Within r2SCAN+rVV10, ScGeBiTe₄ in #160 (remark: doubtful) is found to have an electron effective mass m* of 0.83 m0.